Calculated properties

gaseous Rh(hfac)(C2H4), name: (ethylene)(hexafluoroacetylacetonato)rhodium; binary-encounter-Bethe (BEB) theory on G0W0 levels//ωB97X-D3(BJ) (remark: not checked against measurements); peak total electron-impact ionization cross section 30.6 Å²; electron energy at the peak of the ionization cross section 94 eV
gaseous InH2I, name: dihydridoiodoindium; binary-encounter-Bethe (BEB) theory on Hartree-Fock orbitals with an ωB97M-V threshold (remark: this method missed its lab check); peak total electron-impact ionization cross section 10.2 Å²
gaseous InBr3(NCMe), name: (acetonitrile)tribromoindium; binary-encounter-Bethe (BEB) theory on Hartree-Fock orbitals with an ωB97M-V threshold (remark: this method missed its lab check); peak total electron-impact ionization cross section 21.7 Å²
gaseous TiF3(OH), name: trifluoro(hydroxo)titanium; binary-encounter-Bethe (BEB) theory on G0W0 levels//ωB97X-D3(BJ) (remark: not checked against measurements); peak total electron-impact ionization cross section 8.62 Å²; electron energy at the peak of the ionization cross section 111 eV
gaseous GaMe(OMe), name: methoxo(methyl)gallium; binary-encounter-Bethe (BEB) theory on Hartree-Fock orbitals with an ωB97M-V threshold (remark: this method missed its lab check); peak total electron-impact ionization cross section 10.4 Å²
gaseous AlCp, name: (cyclopentadienyl)aluminium; binary-encounter-Bethe (BEB) theory on Hartree-Fock orbitals with an ωB97M-V threshold (remark: this method missed its lab check); peak total electron-impact ionization cross section 14.2 Å²
gaseous MoCp2Me2, name: bis(cyclopentadienyl)dimethylmolybdenum; binary-encounter-Bethe (BEB) theory on G0W0 levels//ωB97X-D3(BJ) (remark: not checked against measurements); peak total electron-impact ionization cross section 39.3 Å²; electron energy at the peak of the ionization cross section 68 eV
gaseous Sb(OMe)3, name: trimethoxoantimony; binary-encounter-Bethe (BEB) theory on Hartree-Fock orbitals with an ωB97M-V threshold (remark: this method missed its lab check); peak total electron-impact ionization cross section 16.2 Å²
gaseous ScBr3, name: scandium tribromide; binary-encounter-Bethe (BEB) theory on G0W0 levels//ωB97X-D3(BJ) (remark: not checked against measurements); peak total electron-impact ionization cross section 16.2 Å²; electron energy at the peak of the ionization cross section 61 eV
gaseous Al(EtCp), name: (ethylcyclopentadienyl)aluminium; binary-encounter-Bethe (BEB) theory on G0W0 levels//ωB97X-D3(BJ) (remark: this method missed its lab check); peak total electron-impact ionization cross section 21.4 Å²
gaseous ZnEt(NiPr2), name: (diisopropylamido)(ethyl)zinc; binary-encounter-Bethe (BEB) theory on Hartree-Fock orbitals with an ωB97M-V threshold (remark: this method missed its lab check); peak total electron-impact ionization cross section 26.4 Å²
gaseous W(NH2)2, name: diamidotungsten; binary-encounter-Bethe (BEB) theory on G0W0 levels//ωB97X-D3(BJ) (remark: not checked against measurements; a ground state's spin is unsure); peak total electron-impact ionization cross section 13.1 Å²; electron energy at the peak of the ionization cross section 66 eV